Calculations on the gas-phase dissociation Hf(NMe2)(OH)3 → Hf(OH)3 + NMe2 with CCSD(T)//ωB97X-D3(BJ) (remark: not checked against measurements) yield a bond dissociation energy at 0 K of 3.99 eV.

Calculations on the gas-phase dissociation TeMePh → TePh + CH3 with PBE0-D3(BJ)//ωB97X-D3(BJ) (remark: not checked against measurements) yield a bond dissociation energy at 0 K of 2.13 eV.

Calculations on the gas-phase dissociation Ru(CO)(tBu-dad) → Ru(CO) + tBu-dad (tBu-dad: 1,4-di-tert-butyl-1,4-diazabutadiene) with ωB97M-V//ωB97X-D3(BJ) (remark: not checked against measurements; far from the other functionals; a ground state's spin is unsure) yield a bond dissociation energy at 0 K of 2.45 eV.

With B2GP-PLYP-D3(BJ)//ωB97X-D3(BJ), we obtain for the gas-phase dissociation SeMe(tBu) → Se(tBu) + CH3 (remark: not checked against measurements) a bond dissociation energy at 0 K of 2.58 eV.